DFT results

Formula	System	Method	Remark	Infrared intensity I_⊥ (per cell, field perpendicular to the surface plane) [km/mol]
hydroxylated α-cristobalite SiO2(101) (single silanols, 4.9 OH/nm²)	band of the bend of OH bonded to Al (the higher in wavenumber of 2 such; one mode per cell) at the reacting site before the step Al-O-H* + Hf(NMe2)4 → Al-O-Hf(NMe2)3* + HNMe2 (earlier: AlMe3 monomer binds at O-H and loses Me as CH4, then H2O replaces the grafted group's Me with OH, releasing CH4 (twice)), 1.6 nm² cell	r2SCAN+rVV10	not checked against measurements; less sure, as it couples to atoms that were held	0.1